Simulation summary

DFT (LDA) run on PdAu4Cu3Sn4 (No. 12), -0.8% strain applied along the [010] axis finished: density of states within about 0.4 eV of the Fermi level = 0.314 states/eV per atom, energy relative to the unstrained cell = 0.509 meV/atom, uniaxial stress, positive in tension = -1.089 GPa
DFT-PBEsol run on FeNi2 (No. 65) finished: density of states within about 0.4 eV of the Fermi level = 0.905 states/eV per atom, spin polarisation near the Fermi level = -58.01 %, largest spin moment on one atom = 2.770 μB
DFT-r2SCAN run on TiHf2TaO8 (No. 47) (remark: doubtful) finished: density of states within about 0.4 eV of the Fermi level = 0.298 states/eV per atom
DFT-PBEsol run on Ag12Sn3Sb (No. 25), +0.8% strain applied along the [001] axis finished: density of states within about 0.4 eV of the Fermi level = 0.260 states/eV per atom, energy relative to the unstrained cell = 0.233 meV/atom, uniaxial stress, positive in tension = 0.488 GPa
DFT (LDA) run on Sn4Ge3Si5 (No. 8), (010) plane strained biaxially by +1% finished: density of states within about 0.4 eV of the Fermi level = 0.066 states/eV per atom, energy relative to the unstrained cell = 2.030 meV/atom, mean in-plane stress, positive in tension = 1.286 GPa
rev-vdW-DF2 run on Zr3SnS8 (No. 44) finished: density of states within about 0.4 eV of the Fermi level = 0.273 states/eV per atom
optB88-vdW run on Pd3As2Se2 (No. 12) finished: density of states within about 0.4 eV of the Fermi level = 0.380 states/eV per atom
LDA (VWN) run on Ir5B4 (No. 194), (0001) plane strained biaxially by +3% finished: density of states within about 0.4 eV of the Fermi level = 0.409 states/eV per atom
DFT (LDA) run on Co4NiSi10 (No. 166), shear strain of +1.5% between the [1-100] and [0001] directions finished: density of states within about 0.4 eV of the Fermi level = 0.299 states/eV per atom
DFT-PBE run on WTeO6 (No. 59) (remark: doubtful) finished: density of states within about 0.4 eV of the Fermi level = 0.208 states/eV per atom
DFT (LDA) run on V2WMoS8 (No. 187), (0001) plane strained biaxially by -3% finished: density of states within about 0.4 eV of the Fermi level = 0.391 states/eV per atom, largest spin moment on one atom = 0.000 μB
DFT (LDA) run on Ga4Al2N3As3 (No. 156) finished: density of states within about 0.4 eV of the Fermi level = 0.088 states/eV per atom
DFT-r2SCAN run on ScBa2Cu3O7 (No. 47), 4 GPa finished: density of states within about 0.4 eV of the Fermi level = 0.210 states/eV per atom
DFT-PBE run on InCuO (No. 111) finished: density of states within about 0.4 eV of the Fermi level = 0.413 states/eV per atom
DFT-PBEsol run on Ta2Si4C5Ge (P3m1) finished: density of states within about 0.4 eV of the Fermi level = 0.282 states/eV per atom
DFT-PBE run on NiAu (No. 123), ↑↓↑↓ spin stacking of (001) planes (remark: doubtful) finished: density of states within about 0.4 eV of the Fermi level = 1.130 states/eV per atom, largest spin moment on one atom = 0.000 μB, spin polarisation near the Fermi level = -36.62 %